Simulation summary

formula	symmetry	case	functional	remark	theoretical reference band gap, defect-free bulk [eV]
GaP	P6_3mc	I3 (T2) fault on the (0001) plane, repeated every 51 Å	HSE06 on r²SCAN geometries	-	2.179
Ge	P6_3/mmc	cubic stacking band of 4 layers on (0001), both faces together, repeated every 59 Å	HSE06 on r²SCAN geometries	not checked against measurements	0.397
CdS	P63mc	I2 stacking fault on (0001), under 2% compressive biaxial strain in the plane, repeated every 48 Å	TASK on r²SCAN geometries	not checked against measurements	2.707
InSb	F-43m	(111) extrinsic stacking fault, repeated every 49 Å	TASK on r²SCAN geometries	not checked against measurements	0.391
AlN	F-43m	(110) antiphase domain boundary with a lateral shift, after sliding sideways from the ideal structure, repeated every 30 Å	HSE06 on r²SCAN geometries	not checked against measurements	4.544
InP	F-43m	hexagonal stacking band of 4 layers on (111), both faces together, repeated every 55 Å	HSE06 on r²SCAN geometries	not checked against measurements	1.350
AlAs	F-43m	coherent (111) twin boundary, a rotation twin, under 3% compressive strain along the plane's normal, counting the work against that constant stress, repeated every 35 Å	HSE06 on r²SCAN geometries	not checked against measurements	1.830
GaN	P6_3mc	inversion boundary (IDB* model) with (10-10) boundary plane, under 3% compressive strain along the plane's normal, counting the work against that constant stress, repeated every 30 Å	HSE06 on r²SCAN geometries	not checked against measurements	3.286
InN	P6_3mc	inversion boundary (IDB* model) with (10-10) boundary plane, under 3% compressive strain along the plane's normal, counting the work against that constant stress, repeated every 30 Å	r2SCAN	not checked against measurements	0.06
InAs	F-43m	(111) nanotwin three interplanar spacings thick, both faces together, repeated every 53 Å	r2SCAN	not checked against measurements	0.087
GaSb	F-43m	coherent (111) twin boundary, a rotation twin, under 3% tensile strain along the plane's normal, counting the work against that constant stress, repeated every 36 Å	HSE06 on r²SCAN geometries	not checked against measurements	0.447
ZnO	P6_3mc	growth-type intrinsic stacking fault (I1) on (0001), repeated every 50 Å	HSE06 on r²SCAN geometries	-	2.544
MgO	Fm-3m	coherent twin boundary through the cations on (111), repeated every 30 Å	r2SCAN	not checked against measurements	5.690
BAs	F-43m	(112) antiphase boundary, mean of two inequivalent boundaries, repeated every 30 Å	r2SCAN	not checked against measurements	1.375
ZnSe	F-43m	coherent (111) twin boundary, a rotation twin, under 3% tensile strain along the plane's normal, counting the work against that constant stress, repeated every 34 Å	HSE06 on r²SCAN geometries	not checked against measurements	2.215
SiC	F-43m	antiphase boundary on (110), after sliding sideways from the ideal structure, under 2% compressive biaxial strain in the plane, repeated every 30 Å	HSE06 on r²SCAN geometries	not checked against measurements	1.980
BN	F-43m	intrinsic stacking fault on (111), under 3% compressive strain along the plane's normal, counting the work against that constant stress, repeated every 47 Å	HSE06 on r²SCAN geometries	not checked against measurements	5.700
C	Fd-3m	(111) intrinsic stacking fault, under 3% tensile strain along the plane's normal, counting the work against that constant stress, repeated every 49 Å	TASK on r²SCAN geometries	not checked against measurements	4.231
Si	Fd-3m	twin lamella three spacings thick on (111), both faces together, repeated every 57 Å	HSE06 on r²SCAN geometries	not checked against measurements	1.139
CdSe	F-43m	(111) extrinsic stacking fault, repeated every 57 Å	HSE06 on r²SCAN geometries	-	1.486
ZnS	F-43m	(110) antiphase domain boundary with a lateral shift, after sliding sideways from the ideal structure, repeated every 31 Å	HSE06 on r²SCAN geometries	not checked against measurements	3.376
BeO	P63mc	I1 stacking fault on (0001), under 2% tensile biaxial strain in the plane, repeated every 50 Å	TASK on r²SCAN geometries	not checked against measurements	9.482